Calculated properties

Calculations on CO/Ru(0001) with 5.9 CO nm⁻² preadsorbed (lateral cell area: 1.02 nm²) with rev-vdW-DF2 yield a shortest bond from adsorbate C to surface Ru of 1.89 Å and a C-O bond length within the adsorbate of 1.16 Å.